* (011)-oriented Nb2AsP surface (Pmn21): DFT (PBEsol) surface energy 1.64 J m⁻²
* (111)-oriented Zr2IrPd5 surface (P4/mmm): DFT (r2SCAN) surface energy 2.14 J m⁻²
* (001)-oriented Mn6As2Te3 surface (Cmme): r²SCAN+rVV10 surface energy 0.41 J m⁻²
* (221)-oriented PaOs3B surface (Pm-3m): DFT (r2SCAN) surface energy 2.78 J m⁻²
* (100)-oriented PbAl2O4 surface (Ama2): DFT (r2SCAN) surface energy 1.06 J m⁻²
* (11-1)-oriented CdSnSb2 surface (P21/c): r²SCAN+rVV10 (remark: perhaps lowered by a distortion) surface energy 0.37 J m⁻²
* Ca3TbAlTi3O12 (Ia-3), (110) surface: DFT (r2SCAN) surface energy 1.33 J m⁻²
* (100)-oriented NaNi4O8 surface (C2/m): DFT (r2SCAN) surface energy 0.63 J m⁻²
* Mn5BeB2 (I4/mcm), (213) surface: DFT (r2SCAN) surface energy 2.44 J m⁻²
* (221)-oriented CaNiPd2 surface (P4/mmm): DFT (PBEsol) surface energy 1.03 J m⁻²
* (10-14)-oriented CeBi3Ir4O14 surface (R-3m): DFT (r2SCAN) surface energy 1.29 J m⁻²
* (105)-oriented LaMn2Si2 surface (I4/mmm): DFT (r2SCAN) surface energy 1.38 J m⁻²